First-principles data

Within DFT (PBEsol), silica (space group I4<sub>1</sub>/amd, No. 141) (remark: doubtful) is found to have a ΔE (vs. P6222 phase) of 100.8 meV atom⁻¹.
Within r2SCAN+D3(BJ), anatase-type SnO2 (space group I41/amd) (remark: doubtful: it includes the strain energy of another functional's geometry) is found to have a ΔE (vs. P6222 phase) of -482.2 meV atom⁻¹.